First-principles data

Crystal  Space group  System  Theory  Magnetic ions' share of the states at the poorer edge of the gap by DMFT, taken as 0 if there is no gap or a wide band sets it [%]
L21 Mn2VSi  -  j: 1.2, double counting: fixed, bands: r2scan, kelvin: 600  r2SCAN+DMFT at 600 K with J = 1.2 eV and a fixed double counting  0.00
Ti4O5N  I2_12_12_1  double counting: fixed, bands: r2scan, kelvin: 600  r2SCAN+DMFT at 600 K with a fixed double counting  0.00
CoZn intermetallic  P2_1/m  double counting: fixed, bands: r2scan, kelvin: 600  r2SCAN+DMFT at 600 K with a fixed double counting  0.00
lutetium iron phosphide LuFe4P2  P4_2/mnm  double counting: fixed, bands: r2scan, kelvin: 600  r2SCAN+DMFT at 600 K with a fixed double counting  0.00